{"formula": "CaC2N2S2", "sg": "C2/c", "case": "Y substituting for Ca, 25% Y", "xc": "r2SCAN meta-GGA", "remark": "doubtful", "net spin magnetic moment per cell [μ_B]": 0.333, "largest single-site spin moment (m_max) [μ_B]": 0.061}
{"formula": "NaRaIrH6", "sg": "F-43m", "case": "V_{Ra}× center, 36-atom cell", "xc": "PBEsol+D3(BJ)-ATM", "net spin magnetic moment per cell [μ_B]": 2, "largest single-site spin moment (m_max) [μ_B]": 0.175}
{"formula": "geikielite (MgTiO3)", "sg": "R-3", "case": "Na_{Mg} center, 1 in 8", "xc": "r²SCAN+D3(BJ)", "net spin magnetic moment per cell [μ_B]": 1, "largest single-site spin moment (m_max) [μ_B]": 0.108}
{"formula": "Mn3TeO8", "sg": "C2/m", "case": "N_{O} center (site 1 of 3), 6.25% N", "xc": "HSE06 hybrid DFT", "remark": "not the ground state", "net spin magnetic moment per cell [μ_B]": 21, "largest single-site spin moment (m_max) [μ_B]": 3.473}
{"formula": "KLaFe2O6", "sg": "P4/mmm", "case": "V_{La}× center, 40-atom cell", "xc": "DFT (PBEsol)", "remark": "doubtful", "net spin magnetic moment per cell [μ_B]": 26.33}
{"formula": "MgNiF5", "sg": "C2/c", "case": "neutral Mg-on-Ni antisite, 28-atom cell", "xc": "r2SCAN meta-GGA", "remark": "not the ground state", "net spin magnetic moment per cell [μ_B]": 2, "largest single-site spin moment (m_max) [μ_B]": 0.666}
{"formula": "Na2Ca2C3O9", "sg": "Amm2", "case": "B substituting for C (site 1 of 2), 1 in 6", "xc": "DD-RSH-CAM", "net spin magnetic moment per cell [μ_B]": 1, "largest single-site spin moment (m_max) [μ_B]": 0.470}
{"formula": "Hf4CrN5", "sg": "R-3m", "case": "V_{Cr}× center, 40-atom cell", "xc": "HSE06 hybrid DFT", "remark": "doubtful", "net spin magnetic moment per cell [μ_B]": 6.885}